Simulation summary

According to r2SCAN+rVV10//rev-vdW-DF2, the fragmentation of the cyclic adsorbate C(CH2CH3)(SiCl)CHCHCHCH into ethyl-Cp and SiCl adspecies on the nickel/silicon-terminated (111) facet of NiSi (remark: the same calculation in rev-vdW-DF2 missed its lab check; the surface itself rearranges) has an activation barrier relative to the adsorbed reactant of 0.68 eV.
According to optB88-vdW//rev-vdW-DF2, CH2C(CH)NC(CH3)NC(CH2)CH2(ads) → CH2C(CH2)NC(CH3)NCCH2(ads) + CH(ads) on δ-Ni2Si(100) with Ni termination, axes b < a < c (remark: the same calculation in rev-vdW-DF2 missed its lab check) has an activation barrier relative to the adsorbed reactant of 1.44 eV.